Calculated properties

Q: What does r²SCAN + T-matrix and Boltzmann transport give for a Sc-on-Al substitution (Sc(Al)) in 2H-aluminum nitride (neutral, 1e20 defects/cm³, 300 K, relaxation-time approximation) (remark: this method missed its lab check)?
A: The phonon frequency at 50% thermal conductivity accumulation is 3.7 THz and the Λ_ph at 50% cumulative κ_ph is 420 nm.

Task: estimate the HSE06 (partly with r²SCAN force constants) + T-matrix and Boltzmann transport result for a Ge-on-Sn substitution (Ge(Sn)) in rutile tin dioxide (space group No. 136) (neutral, 1e20 defects/cm³, 300 K, relaxation-time approximation) (remark: the same calculation in r2SCAN missed its lab check).
Answer: phonon frequency at 50% thermal conductivity accumulation 2.9 THz and Λ_ph at 50% cumulative κ_ph 85 nm

Q: What does HSE06 (partly with r²SCAN force constants) + T-matrix and Boltzmann transport give for an O-on-C substitution (O(C)) in 3C-silicon carbide (charge +2, no free-carrier scattering, 1e20 defects/cm³, 300 K, relaxation-time approximation) (remark: the same calculation in r2SCAN missed its lab check on dopants that give free carriers; the defect's scattering is probably a little low; may not be converged in the phonon mesh)?
A: The phonon frequency at 50% thermal conductivity accumulation is 3.4 THz and the Λ_ph at 50% cumulative κ_ph is 1100 nm.

Q: What does HSE06 (partly with r²SCAN force constants) + T-matrix and Boltzmann transport give for a vacancy on O's site in wurtzite ZnO (space group P63mc) (neutral, 1e20 defects/cm³, 300 K, relaxation-time approximation) (remark: the same calculation in r2SCAN missed its lab check; a lower structure may have been missed; this charge state may not be the stable one)?
A: The phonon frequency at 50% thermal conductivity accumulation is 1.7 THz and the Λ_ph at 50% cumulative κ_ph is 200 nm.

Q: What does PBEsol (partly with r²SCAN force constants) + T-matrix and Boltzmann transport give for Ge on Mg's site in MgO (space group Fm-3m) (neutral, 1e20 defects/cm³, 300 K, relaxation-time approximation) (remark: the same calculation in r2SCAN missed its lab check)?
A: The phonon frequency at 50% thermal conductivity accumulation is 6.3 THz and the Λ_ph at 50% cumulative κ_ph is 27 nm.

Q: What does r²SCAN + T-matrix and Boltzmann transport give for Be on C's site in C (space group Fd-3m) (charge -2, no free-carrier scattering, 1e20 defects/cm³, 300 K, relaxation-time approximation) (remark: this method missed its lab check on dopants that give free carriers)?
A: The phonon frequency at 50% thermal conductivity accumulation is 9.5 THz and the Λ_ph at 50% cumulative κ_ph is 750 nm.

Task: estimate the HSE06 (partly with r²SCAN force constants) + T-matrix and Boltzmann transport result for Sb on B's site in zinc-blende BP (space group F-43m) (neutral, 1e20 defects/cm³, 300 K, relaxation-time approximation) (remark: the same calculation in r2SCAN missed its lab check; rough, as its electronic state depends on the k-points).
Answer: phonon frequency at 50% thermal conductivity accumulation 5.8 THz and Λ_ph at 50% cumulative κ_ph 110 nm

Task: estimate the r²SCAN + T-matrix and Boltzmann transport result for a P-on-Be substitution (P(Be)) in wurtzite beryllium oxide (space group No. 186) (charge +3, no free-carrier scattering, 1e20 defects/cm³, 300 K, relaxation-time approximation) (remark: this method missed its lab check on dopants that give free carriers; the defect's scattering is probably a little low).
Answer: phonon frequency at 50% thermal conductivity accumulation 5.7 THz and Λ_ph at 50% cumulative κ_ph 98 nm

Q: What does PBEsol (partly with r²SCAN force constants) + T-matrix and Boltzmann transport give for a S-on-O substitution (S(O)) in bixbyite indium oxide (neutral, 1e20 defects/cm³, 300 K, relaxation-time approximation) (remark: the same calculation in r2SCAN missed its lab check)?
A: The phonon frequency at 50% thermal conductivity accumulation is 1.4 THz and the Λ_ph at 50% cumulative κ_ph is 120 nm.

Q: What does PBEsol (partly with r²SCAN force constants) + T-matrix and Boltzmann transport give for a Mo-on-Ga substitution (Mo(Ga)) in zinc-blende gallium arsenide (charge +1, 2 unpaired electrons, no free-carrier scattering, 1e20 defects/cm³, 300 K, relaxation-time approximation) (remark: the same calculation in r2SCAN missed its lab check on dopants that give free carriers; the defect's scattering is probably a little low; leaves out scattering by the defect's spin or reorientation; from a small supercell, whose images affect the defect strongly)?
A: The phonon frequency at 50% thermal conductivity accumulation is 1.4 THz and the Λ_ph at 50% cumulative κ_ph is 220 nm.

Q: What does r²SCAN + T-matrix and Boltzmann transport give for a B-on-In substitution (B(In)) in zinc-blende indium phosphide (neutral, 1e20 defects/cm³, 300 K, relaxation-time approximation) (remark: this method missed its lab check)?
A: The phonon frequency at 50% thermal conductivity accumulation is 1.2 THz and the Λ_ph at 50% cumulative κ_ph is 480 nm.

Q: What does r²SCAN + T-matrix and Boltzmann transport give for a F-on-N substitution (F(N)) in wurtzite gallium nitride (space group No. 186) (charge +2, no free-carrier scattering, 1e20 defects/cm³, 300 K, relaxation-time approximation) (remark: this method missed its lab check on dopants that give free carriers; the defect's scattering is probably a little low)?
A: The phonon frequency at 50% thermal conductivity accumulation is 2.0 THz and the Λ_ph at 50% cumulative κ_ph is 1100 nm.